Calculated properties

With HISS, we obtain for an O vacancy with added H near the interface of amorphous Al2O3 on amorphous SiO2 (5.2 Å into the amorphous Al2O3 from interface 1) (remark: one site in one model; the passivant doesn't stay bonded at the defect; includes a wider rearrangement of the stack; its depth differs with its charge; the same calculation in HSE06 missed its lab check) a (+3/+1) charge transition level above the VBM of amorphous Al2O3 of 4.28 eV. Calculations on V_O near the orthorhombic HfO2(100)/amorphous Al2O3 interface (site 2.1 Å deep in the orthorhombic HfO2 layer from interface 2, bound to 3 Hf atoms) with hybrid DFT (HSE06) (remark: one site in one model; a metastable level; this method missed its lab check) yield a (-1/-2) charge transition level above the VBM of amorphous Al2O3 of 4.61 eV and an Ec − E(-1/-2), amorphous Al2O3 of 0.83 eV.